crystal & symmetry & system & theory & remark & result \\
\hline
GdBiSn2O7 & Fd-3m & random solid solution & DFT-r2SCAN & The cell didn't keep the structure that is given, since the atoms of one kind of site moved 0.21 Å together, so its values are those of a distorted form & average magnitude of the local Gd spin moment (atomic spheres) 6.85 μ_B \\
GaCuLa2Se5 & Cmc2_1 & Ga_La, 4a site, fractional coordinates 0, 0.12, 0, growth limit where the defect forms most readily & r2SCAN+rVV10 with HSE06 band edges & further charges may be stable & E_f(q = 0, EF = E_VBM) 1.36 eV; E_f(q = -1, EF = E_VBM) 2.43 eV; E_f(q = -2, EF = E_VBM) 3.74 eV \\
TiPt2.25Ir0.75 & Pm-3m & random alloy & DFT-r2SCAN & - & mean separation between nearest-neighbor titanium and platinum atoms 2.77 angstrom; mean separation between nearest-neighbor titanium and iridium atoms 2.73 angstrom; average Pt–Pt nearest-neighbor distance 2.76 angstrom; mean separation between nearest-neighbor platinum and iridium atoms 2.75 angstrom; average Ir–Ir nearest-neighbor distance 2.74 angstrom \\
MgSeO4 & Cmcm & V_O, on the 8f position with (x, y, z) = (0, 0.24, 0.04) & r2SCAN with HSE06 band edges & further charges may be stable & emission FWHM at room temperature for electron capture in charge state +1 0.72 eV \\